Tl₂Cd₂Ba [I4/mmm, tetragonal] by r²SCAN -> theoretical density 8.38 g cm⁻³, energy relative to competing phases 14 meV per atom, energy of cohesion 2.00 eV/atom, D(EF) 0.49 per eV per atom
GaZr₂P₃O₁₂ [R3̄c, rhombohedral] by r²SCAN -> theoretical density 3.35 g cm⁻³, energy relative to competing phases 44 meV per atom, energy of cohesion 6.03 eV/atom
AuBa₂Li₇ [I4/mmm, tetragonal] by r2SCAN+rVV10 -> theoretical density 3.12 g cm⁻³, energy relative to competing phases 12 meV per atom, energy of cohesion 2.11 eV/atom, D(EF) 0.49 per eV per atom
ScI₃Cl₂ [C2/c, monoclinic] by r2SCAN+rVV10 -> theoretical density 3.58 g cm⁻³, energy of cohesion 3.25 eV/atom